Simulation summary

We ran B2GP-PLYP-D3(BJ)//ωB97X-D3(BJ) on the gas-phase dissociative ionization e⁻ + HfF2(NMe2)2 → HfF(NMe2)2⁺ + F + 2 e⁻ (remark: not checked against measurements) and found that its thermochemical onset at 0 K is 12.89 eV.
We ran r2SCAN-D4//ωB97X-D3(BJ) on the gas-phase dissociative ionization e⁻ + GeMe2F2 → GeMe2F + F⁺ + 2 e⁻ (remark: not checked against measurements) and found that its thermochemical onset at 0 K is 23.17 eV.
We ran r2SCAN-D4//ωB97X-D3(BJ) on the gas-phase dissociative electron attachment e⁻ + Si(tBu)F3 → SiF3⁻ + tBu (remark: not checked against measurements) and found that its thermochemical onset at 0 K is 1.37 eV.
We ran B2GP-PLYP-D3(BJ)//ωB97X-D3(BJ) on the gas-phase ionizing electron–SiH3(NiPr2) collision yielding SiH3 + NiPr2⁺ + 2e (fragment ion rearranged) (remark: not checked against measurements) and found that its thermochemical onset at 0 K is 8.78 eV.
We ran CCSD(T)//ωB97X-D3(BJ) on the dissociation of an isolated NbOCl2 molecule into NbCl2 and O⁻ upon capture of a free electron (remark: not checked against measurements; some of this molecule's thresholds have a large triples correction) and found that its thermochemical onset at 0 K is 6.06 eV.
We ran PBE0-D3(BJ)//ωB97X-D3(BJ) on the gas-phase dissociative electron attachment e⁻ + LaCl2(SH) → LaCl2 + SH⁻ (remark: not checked against measurements) and found that its thermochemical onset at 0 K is 1.74 eV.
We ran B2GP-PLYP-D3(BJ)//ωB97X-D3(BJ) on the gas-phase ion-pair formation e⁻ + ZrMeF → ZrMe⁺ + F⁻ + e⁻ (remark: not checked against measurements; a ground state's spin is unsure) and found that its thermochemical onset at 0 K is 9.46 eV.
When the gas-phase dissociative ionization e⁻ + ZnMe(dmae) → ZnMe⁺ + dmae + 2 e⁻ (dmae: 2-dimethylaminoethoxo) is calculated with ωB97M-V//ωB97X-D3(BJ) (remark: not checked against measurements), the thermochemical onset at 0 K is 11.45 eV.